vdW-DF3-opt1 predicts that the point defect As_Pt in Pt₂Al₃ intermetallic (space group P-3m1, no. 164) (1 in 18) has a substitutional energy of 3.25 eV.
hybrid DFT (HSE06) gives SnGeSeTe (space group Cc, no. 9) a calculated largest gap near EF of 0.303 eV and a calculated energy separation between the highest filled and lowest empty states of 0.303 eV.
DFT (r2SCAN) gives a two-dimensional (2D) nanosheet of HfSTe (space group P3m1, no. 156) (1 layer) (remark: doubtful: it includes the strain energy of another functional's geometry) an enthalpy of formation of -1.37 eV/atom.
hybrid DFT (HSE06) predicts that the (110) surface of Sc6As2S (space group C2/m) (10.6 Å film) has a calculated VBM–CBM gap of 0.00 eV.
LAK gives the neutral point defect V_N (next to 4 B) in AlBN₂ (space group P-4m2, no. 115) (32-atom cell) (remark: doubtful) a total spin moment ms of the cell of 0.043 Bohr magnetons and a maximum site-projected spin moment of 0.005 Bohr magnetons.
DFT-PBEsol predicts that the point defect Hf_Sc in ScAgZn₂ intermetallic (space group Fm-3m, no. 225) (1 in 8) has a mean density of states in a window of roughly ±0.4 eV centred on EF of 0.357 states/eV per atom.
hybrid DFT (HSE06) predicts that the (010) facet of sodium platinum telluride Na₂PtTe₂ (space group Cmc2₁, no. 36) (11.4 Å film) has a surface formation energy of 0.35 J m⁻².
r²SCAN+D3(BJ)-ATM predicts that the point defect Pt_Rh (site 3 of 3) in LaRh₃ intermetallic (space group C2/m, no. 12) (1 in 27) has a mean density of states in a window of roughly ±0.4 eV centred on EF of 0.899 states/eV per atom.
DFT (r2SCAN) gives the point defect Ge_Al (next to 6 Al and 8 Ru) in Ru₃AuAl₄ intermetallic (space group Pmmm, no. 47) (1 in 16) a mean density of states in a window of roughly ±0.4 eV centred on EF of 0.189 states/eV per atom.
DFT (r2SCAN) predicts that Cd3ZnSn2O8 (space group Pm) has an a-axis length of 5.453 Å, a lattice constant b of 3.163 Å and a unit cell dimension c of 9.950 Å.
DFT-PBEsol predicts that the strontium iron niobium oxide Sr₂FeNbO₆ (space group P2₁/c, no. 14) (remark: not the ground state) has an incompressibility of 150 GPa.
hybrid DFT (HSE06) gives the neutral point defect Se_S in Cd₄SSe₃ (space group Amm2, no. 38) (32-atom cell) a calculated largest gap near EF of 1.588 eV and a calculated energy separation between the highest filled and lowest empty states of 1.588 eV.
DFT (r2SCAN) gives MgPtIn intermetallic (space group F-43m, no. 216) an a-axis length of 6.318 Å, a mass density of 8.803 g/cm^3, a mean NN distance of 2.736 Å and a closest atom–atom distance of 2.736 Å.
DFT (r2SCAN) predicts that the (100) facet of cesium potassium palladium hydride CsKPdH₄ (space group I-4m2, no. 119) (15.2 Å film) has a surface formation energy of 0.15 J m⁻².
DFT (LDA) gives the tungsten titanium oxide WTi₃O₈ (space group Immm, no. 71) a net magnetic moment μ of 0.00 μ_B/atom.
DFT (r2SCAN) predicts that Co₅Cu intermetallic (space group Pmn2₁, no. 31) has a mean density of states in a window of roughly ±0.4 eV centred on EF of 0.741 states/eV per atom, a spin polarization around the Fermi energy of -63.73 % and a maximum site-projected spin moment of 1.908 Bohr magnetons.